Calculated properties

compound  symmetry  case  theory  distance from Ge to its farthest first-shell neighbor [angstrom]  mean ε_trans [%]
thortveitite-type In2Ge2O7  C2/m  -0.5% [001] uniaxial strain  PBEsol  1.766  0.185